crystal; symmetry; case; theory; remark; result
am-InGaZnO4; -; Zn atom (bonded to 5 O at 1.87 to 2.26 Å), pristine structure from quench run 5; HSE06 on r2SCAN geometries; "such values missed their lab check; a learned potential made the glass"; QCC C_Q for Zn-67 28.4 MHz
intermediate in the aqueous cleavage of the Si-Si bond of Si(OH)3-SiH3 (a cluster model of silicon) by HF; -; "1 further explicit water, etchant at 1 mol/L, associative path; at this point: adduct"; ωB97M-V/SMD//B3LYP-D4; -; "WBI(Si–Si_leaving) 0.89; charge of the central Si in Knizia's intrinsic atomic orbital scheme 1.57 e; charge of the departing Si atom in the intrinsic atomic orbital basis 0.29 e; new-bond Si–F Wiberg index 0.52"
pristine Cu(111); -; "reaction MoCl5 → MoCl5* (between the inhibitors) at a full inhibitor layer of butanethiol (bound by BuSH → C4H9S* + ½ H2; 6.1 per nm²), less one molecule per cell,, cell footprint 1.48 nm²"; optB88-vdW//r2SCAN+rVV10; "not checked against measurements; the adsorbed precursor is ionized, so this holds only at about one per cell; the top may be a constrained point on the way into the layer"; activation barrier from the adsorbed state 0.52 eV
loss of one Cl atom from adsorbed MoCl3 to the Mo(111) surface, leaving MoCl2* and Cl*; -; -; harmonic transition-state theory on rev-vdW-DF2; this method missed its lab check on barriers; "log10 of the forward rate coefficient in s⁻¹ at 200 °C 10.2; log10 of the forward rate coefficient in s⁻¹ at 300 °C 10.7; log10 of the forward rate coefficient in s⁻¹ at 400 °C 11.0; log10 of the reverse rate coefficient in s⁻¹ per surface site at 300 °C, for unit coverages of the reacting species 8.5"
SiH2I* → SiHI* + H* on the Mo/Si-terminated (110) surface of tetragonal MoSi2; -; -; rev-vdW-DF2; -; "Si-H bond length in the transition state (breaking bond) 2.36 angstrom; magnitude of the imaginary frequency at the transition state in the rigid-slab approximation 69 cm^-1; net Bader charge of the adsorbate at the transition state -0.47 e; ZPVE correction to the forward barrier height -0.08 eV"
corundum (aluminum(III) oxide); -; Al-site vacancy, total magnetic moment 2 μB for q = -1 and 1 μB for q = -2, metastable configuration at q = -1; HISS; this method missed its lab check; "E(2−/−) - E_VBM 2.17 eV; E_CBM - E(2−/−) 7.28 eV"
aqueous-phase oxidation of the silicon–hydrogen bond in Si(OH)2F-H by peroxyacetic acid; -; 3 additional explicit waters, etchant concentration 1 mol L⁻¹, via a stepwise oxidation mechanism, not the lowest route located; r2SCAN-D4/SMD//B3LYP-D4; this method missed its lab check; activation free energy at 25 °C (largest rise from the reactants or any earlier minimum) 46.1 kJ/mol
elemental silicon; Fd-3m, No. 227; under (001)[110] shear, all other stress components relaxed; HSE06 on r2SCAN geometries; "the same calculation in r2SCAN missed its lab check; a rough estimate, from a coarse k-mesh"; ideal shear strength (estimated at the r2SCAN peak strain) 16.4 GPa
H2O(ads) → OH(ads) + H(ads) on RuAl(100) (Al termination, O precoverage 20.5 nm⁻²); -; 1.07 nm² of surface per periodic cell; harmonic transition-state theory on RPBE//rev-vdW-DF2; "the surface itself rearranges; the layer has a lower arrangement that the search missed; the barrier may be too high, as the path starts above the reactants' lowest state; the layer rearranges into a higher form than its reference, and a lower one may exist; may include a further rebuilding of the surface"; "log10 of the forward rate coefficient in s⁻¹ at 200 °C -8.6; log10 of the forward rate coefficient in s⁻¹ at 300 °C -4.8; log10 of the forward rate coefficient in s⁻¹ at 400 °C -2.0"
α-cristobalite SiO2(101) with 4.9 Si-CH3 per nm²; -; recoil ejection of H from the surface, kick along the outward normal to the H atom, which has 1 H-C bond to the surface and is outermost, 1.63 nm² cell at 0 K; r2SCAN+rVV10 on r2SCAN geometries; not checked against measurements; unrelaxed removal energy of neutral H (all atoms fixed) 4.85 eV
dissociative electron attachment to gas-phase MoF4(OH) producing MoF4⁻ and OH; -; -; B2GP-PLYP-D3(BJ)//ωB97X-D3(BJ); not checked against measurements; thermochemical reaction threshold ΔE(0 K) 1.00 eV
a-HfO2 on monolayer WSe2; -; "Se atom (bonded to 3 W at 2.50 to 2.55 Å; 3.1 Å from the defect's centre; 1.7 Å into the monolayer WSe2 from the interface) at a Se vacancy (charge -1; spin moment 1 μB; 1.6 Å into the monolayer WSe2 from the interface) in a stack"; PBEsol ΔSCF on HSE06+D3(BJ) geometries; "atoms' shifts narrowly missed their lab check; one small model of the interface; the mean of any spin-split line"; ΔBE (Se 3d, same atom, with defect minus without) -0.31 eV
amorphous In-Ga-Zn oxide (In:Ga:Zn = 4:2:3); -; "O atom (bonded to 2 In, 1 Ga and 1 Zn; 2.81 Å from the defect) at an O vacancy holding one H (charge -1; as H on metal; the missing O was bonded to 3 In; nearest metals In at 1.7 Å, In at 2.1 Å, In at 2.3 Å, Ga at 3.0 Å and Zn at 3.1 Å)"; LAK on r2SCAN geometries; "such values missed their lab check; a learned potential made the glass; it may ionize in a larger cell; metals trap two of the electrons, and in HSE06 such forms are almost never as stable as charge +1"; NQCC C_Q for ¹⁷O 2.56 MHz
gallium mononitride; -; Zn dopant on a Ga site, net charge -1 e; DFT-PBEsol; -; "Zn-N bond length (4 nearest N atoms) 2.01 angstrom; Zn–N stretching force constant for the 4 nearest N neighbors 5.3 eV/Å²"
a-InGaZnO (In:Ga:Zn = 5:1:6); -; "Zn atom (bonded to 4 O; 2.46 Å from the defect) at interstitial H (charge -1; as a hydroxyl; nearest metals Zn at 2.1 Å, In at 2.4 Å, Zn at 2.5 Å, Zn at 2.6 Å and Zn at 2.9 Å)"; HSE06 on r2SCAN geometries; "such values missed their lab check; a learned potential made the glass; the structure isn't a minimum in HSE06; it may ionize in a larger cell; metals trap two of the electrons, and in HSE06 such forms are almost never as stable as charge +1; includes a lasting rearrangement of the glass"; QCC C_Q for Zn-67 15.8 MHz
wurtzite AlN with Mg on 4.17% of the cation sites and Ti on 4.17% of the cation sites; -; stress-free, one quasi-random Al44Mg2Ti2N48 cell, single domain; r2SCAN+rVV10; not checked against measurements; "piezoelectric modulus e33 1.61 C/m²; piezoelectric modulus e31 -0.59 C/m²; piezoelectric modulus e15 -0.29 C/m²; thin-film piezoelectric stress constant e31,f (clamped) -1.10 C/m²"